First-principles data

HSE06 with r²SCAN's spin-orbit shift run on 2D heterostructure PtTeSe/antimonene finished: calculated energy gap of antimonene = 1.47 eV, calculated energy gap of PtTeSe = 1.13 eV
HSE06 with r²SCAN's spin-orbit shift run on 2D heterostructure GaS/SnSe₂ finished: calculated energy gap of SnSe₂ = 1.45 eV, calculated energy gap of GaS = 3.30 eV
HSE06 with r²SCAN's spin-orbit shift run on 2D heterostructure Mo₀.₇₅W₀.₂₅Te₂/MoTeS finished: calculated energy gap of MoTeS = 1.49 eV, calculated energy gap of Mo₀.₇₅W₀.₂₅Te₂ = 1.33 eV
HSE06 with r²SCAN's spin-orbit shift run on 2D heterostructure PtSeS/MoSeS finished: calculated energy gap of MoSeS = 1.94 eV, calculated energy gap of PtSeS = 2.11 eV